{"formula": "monoclinic ZrO₂", "sg": "P2₁/c", "case": "zirconium-site tungsten, charge state -1, total spin 3/2, approximate point group C1", "xc": "HSE06 hybrid DFT", "sum of O atomic spin populations [electrons]": 0.61, "sum of W atomic spin populations [electrons]": 2.23, "sum of Zr atomic spin populations [electrons]": 0.15}
{"formula": "α-quartz SiO₂", "case": "oxygen-site sulfur neighboring the silicon vacancy, charge state -1, total spin 1/2, approximate point group C1", "xc": "DD-PBE0 on HSE06 geometries", "remark": "this charge is never the stable one", "sum of O atomic spin populations [electrons]": 0.40, "sum of S atomic spin populations [electrons]": 0.58, "sum of Si atomic spin populations [electrons]": 0.02}
{"formula": "wurtzite ZnO", "case": "zinc-site rhodium, q = +1, S = 1, approx. C3v", "xc": "PBEsol on HSE06 geometries", "sum of O atomic spin populations [electrons]": 0.62, "sum of Rh atomic spin populations [electrons]": 1.28, "sum of Zn atomic spin populations [electrons]": 0.10}
{"formula": "zircon (ZrSiO₄)", "case": "silicon-site phosphorus neighboring the silicon vacancy, net charge 0, electron spin 1/2, roughly Cs local symmetry", "xc": "DD-PBE0 on HSE06 geometries", "sum of O atomic spin populations [electrons]": 1.02, "sum of P atomic spin populations [electrons]": 0.00, "sum of Si atomic spin populations [electrons]": 0.00, "sum of Zr atomic spin populations [electrons]": -0.02}
{"formula": "rutile TiO2", "sg": "P42/mnm", "case": "Pd on Ti's site, charge +2, spin 1, about Cs symmetry", "xc": "r²SCAN on HSE06 geometries", "remark": "a lower, rearranged state exists", "sum of O atomic spin populations [electrons]": 1.92, "sum of Pd atomic spin populations [electrons]": 0.22, "sum of Ti atomic spin populations [electrons]": -0.14}